Calculated properties

wurtzite gallium mononitride (No. 186), substitutional Ca on the Ga site, charge +1, spin 1, about Cs symmetry, nucleus: N with 4 Ga at 1.93 to 1.96 Å, 2.91 Å from the atom with the most spin, mean of 2 alike / PBEsol on HSE06 geometries / ¹⁴N isotropic hyperfine coupling constant: 0.78 MHz / nitrogen-14 anisotropic hyperfine parameter (A∥ − a)/2: 1.30 MHz / ¹⁴N nuclear quadrupole coupling constant: 0.31 MHz / atomic spin population (Voronoi partitioning): 0.058 electrons
wurtzite aluminium nitride (No. 186), defect pair of H at an interstitial site and substitutional Ca on the Al site, charge -1, spin 1/2, about Cs symmetry, nucleus: N with 3 Al at 1.82 to 1.85 Å and 1 Ca at 2.21 Å, 2.13 Å from the atom with the most spin, mean of 2 alike / DD-PBE0 on HSE06 geometries (remark: this charge is never the stable one) / ¹⁴N isotropic hyperfine coupling constant: 17.3 MHz / nitrogen-14 anisotropic hyperfine parameter (A∥ − a)/2: 6.01 MHz / ¹⁴N nuclear quadrupole coupling constant: -1.22 MHz / atomic spin population (Voronoi partitioning): 0.111 electrons